Computed values

formula	system	theory	remark	result
Te–Hg pair (neutral atoms, isolated)	lowest-lying state found, taken as positive with the positive pole at Hg	scalar-relativistic r2SCAN	-	electric dipole moment μ(r = 2.6 Å) 0.68 D
gaseous SiCl(NH2)	name: amidochlorosilicon	ωB97M-V without VV10//ωB97X-D3(BJ)	-	total dipole moment 2.60 D
an isolated pair of neutral Ne and Ca atoms	lowest electronic state found, positive if the Ca end is positive	scalar-relativistic r2SCAN	-	electric dipole moment μ(r = 0.125 Å) 4.90 D; electric dipole moment μ(r = 0.15 Å) 4.71 D; electric dipole moment μ(r = 0.2 Å) 4.49 D; electric dipole moment μ(r = 0.25 Å) 3.76 D; electric dipole moment μ(r = 0.3 Å) 1.35 D; electric dipole moment μ(r = 0.35 Å) -1.11 D
gaseous SnF(OH)3	-	PBE0-D3(BJ)	-	total dipole moment 1.23 D; HOMO energy, E_HOMO -9.54 eV; computed ε_LUMO − ε_HOMO 7.35 eV; zero-point vibrational correction 108.7 kJ/mol; standard absolute molar entropy, 298 K 388 J/(mol K); wavenumber of the strongest IR-active mode in the harmonic approximation 3892 cm⁻¹
Mg–Xe pair (neutral atoms, isolated)	lowest-lying state found, taken as positive with the positive pole at Xe	scalar-relativistic r2SCAN	-	electric dipole moment μ(r = 1.8 Å) 5.69 D; electric dipole moment μ(r = 2 Å) 5.64 D; electric dipole moment μ(r = 2.2 Å) 5.28 D; electric dipole moment μ(r = 2.4 Å) 4.66 D; electric dipole moment μ(r = 2.6 Å) 3.91 D; electric dipole moment μ(r = 2.8 Å) 3.14 D
gaseous [ZnHEt]2	-	PBE0-D3(BJ)	-	total dipole moment 0.04 D; HOMO energy, E_HOMO -6.87 eV; computed ε_LUMO − ε_HOMO 5.37 eV; zero-point vibrational correction 373.8 kJ/mol; standard absolute molar entropy, 298 K 439 J/(mol K); wavenumber of the strongest IR-active mode in the harmonic approximation 1096 cm⁻¹
gaseous AlMe2Cl(NCMe)	NCMe: acetonitrile	PBE0-D3(BJ)	-	total dipole moment 8.70 D; HOMO energy, E_HOMO -6.85 eV; computed ε_LUMO − ε_HOMO 5.90 eV; zero-point vibrational correction 314.6 kJ/mol; standard absolute molar entropy, 298 K 448 J/(mol K); wavenumber of the strongest IR-active mode in the harmonic approximation 694 cm⁻¹
gaseous V(NH2)4	-	PBE0-D3(BJ)	-	total dipole moment 0.00 D; HOMO energy, E_HOMO -6.30 eV; computed ε_LUMO − ε_HOMO 5.23 eV; zero-point vibrational correction 266.3 kJ/mol; standard absolute molar entropy, 298 K 366 J/(mol K); wavenumber of the strongest IR-active mode in the harmonic approximation 736 cm⁻¹
gaseous WBr2	-	PBE0-D3(BJ)	a ground state's spin is unsure	total dipole moment 1.27 D; HOMO energy, E_HOMO -6.07 eV; computed ε_LUMO − ε_HOMO 2.59 eV; zero-point vibrational correction 3.4 kJ/mol; standard absolute molar entropy, 298 K 340 J/(mol K); wavenumber of the strongest IR-active mode in the harmonic approximation 283 cm⁻¹
gaseous RhCp(CO)(thf)	thf: tetrahydrofuran	PBE0-D3(BJ)	-	total dipole moment 4.35 D; HOMO energy, E_HOMO -4.70 eV; computed ε_LUMO − ε_HOMO 3.92 eV; zero-point vibrational correction 554.8 kJ/mol; standard absolute molar entropy, 298 K 494 J/(mol K); wavenumber of the strongest IR-active mode in the harmonic approximation 2034 cm⁻¹
gaseous HfCpBr	name: bromo(cyclopentadienyl)hafnium	ωB97M-V without VV10//ωB97X-D3(BJ)	a ground state's spin is unsure; spin-contaminated	total dipole moment 3.60 D
gaseous SbH2(NiPr2)	-	PBE0-D3(BJ)	-	total dipole moment 0.77 D; HOMO energy, E_HOMO -6.01 eV; computed ε_LUMO − ε_HOMO 5.58 eV; zero-point vibrational correction 546.6 kJ/mol; standard absolute molar entropy, 298 K 447 J/(mol K); wavenumber of the strongest IR-active mode in the harmonic approximation 1873 cm⁻¹
Ni–Hg pair (neutral atoms, isolated)	lowest-lying state found, taken as positive with the positive pole at Hg	scalar-relativistic r2SCAN	-	electric dipole moment μ(r = 2.4 Å) 0.71 D
gaseous [AlI3]2	-	PBE0-D3(BJ)	-	total dipole moment 0.67 D; HOMO energy, E_HOMO -7.72 eV; computed ε_LUMO − ε_HOMO 5.38 eV; zero-point vibrational correction 17.2 kJ/mol; standard absolute molar entropy, 298 K 552 J/(mol K); wavenumber of the strongest IR-active mode in the harmonic approximation 321 cm⁻¹
gaseous MoO2F	name: fluorodioxomolybdenum	ωB97M-V without VV10//ωB97X-D3(BJ)	-	total dipole moment 1.97 D
Ge–Pd pair (neutral atoms, isolated)	lowest-lying state found, taken as positive with the positive pole at Pd	scalar-relativistic r2SCAN	-	electric dipole moment μ(r = 0.7 Å) -2.43 D; electric dipole moment μ(r = 0.8 Å) -2.23 D; electric dipole moment μ(r = 0.9 Å) -1.67 D; electric dipole moment μ(r = 1 Å) -0.17 D; electric dipole moment μ(r = 1.1 Å) -1.65 D; electric dipole moment μ(r = 1.2 Å) -1.23 D
gaseous CuCl(PH3)	-	PBE0-D3(BJ)	-	total dipole moment 7.44 D; HOMO energy, E_HOMO -7.21 eV; computed ε_LUMO − ε_HOMO 6.17 eV; zero-point vibrational correction 74.7 kJ/mol; standard absolute molar entropy, 298 K 308 J/(mol K); wavenumber of the strongest IR-active mode in the harmonic approximation 1005 cm⁻¹
gaseous AsMe2(CF3)	-	PBE0-D3(BJ)	-	total dipole moment 2.60 D; HOMO energy, E_HOMO -7.45 eV; computed ε_LUMO − ε_HOMO 7.12 eV; zero-point vibrational correction 232.1 kJ/mol; standard absolute molar entropy, 298 K 392 J/(mol K); wavenumber of the strongest IR-active mode in the harmonic approximation 1142 cm⁻¹
gaseous Hf(hmds)2Cl2	from the crystal with space group P212121, 4 formula units per primitive cell, hypothetical packing copied from the Ti analogue	rev-vdW-DF2	-	total dipole moment 2.74 D; mean Hf-Cl bond length 2.350 Å; mean Hf-N bond length 2.028 Å
gaseous Sn(SiH3)	name: (silyl)tin	ωB97M-V without VV10//ωB97X-D3(BJ)	-	total dipole moment 0.93 D
gaseous PtOCl2(CO)	-	ωB97X-D3(BJ)	-	permanent dipole moment 4.76 D
gaseous TaCl5(CO)	-	PBE0-D3(BJ)	-	total dipole moment 1.34 D; HOMO energy, E_HOMO -8.77 eV; computed ε_LUMO − ε_HOMO 5.09 eV; zero-point vibrational correction 37.2 kJ/mol; standard absolute molar entropy, 298 K 452 J/(mol K); wavenumber of the strongest IR-active mode in the harmonic approximation 352 cm⁻¹
gaseous Mo(PhEt)2	PhEt: ethylbenzene	PBE0-D3(BJ)	-	permanent electric dipole moment 0.45 D; HOMO eigenvalue -4.02 eV; computed HOMO–LUMO separation 3.52 eV; vibrational energy at 0 K 830.8 kJ/mol; S⦵ at 298 K 514 J/(mol K)
gaseous Se(SiH3)2	-	PBE0-D3(BJ)	-	total dipole moment 0.76 D; HOMO energy, E_HOMO -7.10 eV; computed ε_LUMO − ε_HOMO 6.48 eV; zero-point vibrational correction 133.6 kJ/mol; standard absolute molar entropy, 298 K 339 J/(mol K); wavenumber of the strongest IR-active mode in the harmonic approximation 882 cm⁻¹